Calculated properties

| Crystal | Case | Method | Remark | Reaction energy ΔE, separated reactants → product [eV] |
|---|---|---|---|---|
| clean Ge(001)-2×1 | reaction SiCl2(g) → SiCl2* (addition to dangling bonds; the Si atom bridges the two sites) at the two atoms of one dimer (bare Ge and bare Ge), 2.56 nm² cell | HSE06-D3(BJ)//r2SCAN+rVV10 | not checked against measurements | -2.24 |